Computed values

RPBE + transition-state theory with a kT/h prefactor run on SiO2 on Si0.75Ge0.25(110) with the in-plane lattice parameter of the Si0.75Ge0.25 fixed to that of Si, Si dangling bond (backed by three Si, a centre of the Pb family) near the interface, 0.9 Å into the Si0.75Ge0.25 from interface 1, total charge 0, reaction: Si-H + H2O → Si-OH + H2 (remark: one path at one site in one model; not checked against measurements) finished: log10 of the ZPE-corrected forward rate constant in s⁻¹ at 125 °C = -4.1, log10 of the ZPE-corrected forward rate constant in s⁻¹ at 400 °C = 3.1, base-10 logarithm of the reverse rate constant (s⁻¹) including zero-point energy at 125 °C = -10.5, base-10 logarithm of the reverse rate constant (s⁻¹) including zero-point energy at 400 °C = -0.7